Computed values

r²SCAN predicts that CaEuO6Zr2 (Pmn2_1, #31) has a calculated bandgap of 0.49 eV.
r2SCAN+D4 predicts that Cl8H4N2S6 (C2, #5) has a decomposition energy ΔEd (compound minus competing phases) of 192 meV atom⁻¹.
r²SCAN gives Nb3Tl (Pm-3n, #223) a mass per unit volume of 10.63 g cm⁻³, a decomposition energy ΔEd (compound minus competing phases) of 137 meV atom⁻¹, a cohesive energy (E_coh) of 5.21 eV atom⁻¹ and a N(EF) of 1.41 per eV per atom.
r2SCAN+U predicts that F4FeO4P2 (C2, #5) has a calculated bandgap of 3.22 eV.
r²SCAN gives K2MoNb2O9 (Cm, #8) a formation energy of -2.57 eV atom⁻¹.
r2SCAN+rVV10 predicts that CaH3Li (Pm-3m, #221) has a formation energy of -0.58 eV atom⁻¹.
r2SCAN+rVV10 gives BaSnS2 (Cc) (remark: the crystal is unstable) a reaction energy for loss of solid sulfur of 1.16 eV per S atom.
GGA-PBE predicts that Au3Bi2CsK2 (R-3m, #166) has a formation energy of -0.40 eV atom⁻¹.
r²SCAN predicts that CoSe4V2 (C2/m, #12) (remark: the magnetic order is undecided) has a maximum atomic magnetic moment μ_max of 2.27 μB, a net magnetization of 0.00 T and an energy advantage of parallel spin alignment over the best alternative arrangement of -11 meV per magnetic atom.
GGA-PBE predicts that Ir2RuZn (P-6m2, #187) has an incompressibility of 258 GPa.
r²SCAN predicts that LiBiSe2 (P-3m1) has a mass per unit volume of 6.33 g cm⁻³, a decomposition energy ΔEd (compound minus competing phases) of 26 meV atom⁻¹ and a cohesive energy (E_coh) of 3.02 eV atom⁻¹.
r2SCAN+rVV10 gives BrHg2NaO2 (C2/c, #15) a shear modulus of 11 GPa and a Young's modulus E of 31 GPa.
r²SCAN gives LiMn3O4 (Cmmm) a mass per unit volume of 4.92 g cm⁻³, a decomposition energy ΔEd (compound minus competing phases) of 29 meV atom⁻¹, a cohesive energy (E_coh) of 4.84 eV atom⁻¹ and a N(EF) of 0.17 per eV per atom.
r²SCAN gives Al3GdNi2 (P6/mmm, #191) a maximum atomic magnetic moment μ_max of 7.12 μB, a net magnetization of 0.00 T, an absolute value of the spin polarization at EF of 0.0 % and an energy advantage of parallel spin alignment over the best alternative arrangement of -7 meV per magnetic atom.
r²SCAN gives K2TiBr6 (Fm-3m) a volume of 31.5 Å^3/atom.
r2SCAN+rVV10 gives BaLiSb (P6_3/mmc, #194) a mass per unit volume of 4.66 g cm⁻³, a decomposition energy ΔEd (compound minus competing phases) of -69 meV atom⁻¹ and a cohesive energy (E_coh) of 3.36 eV atom⁻¹.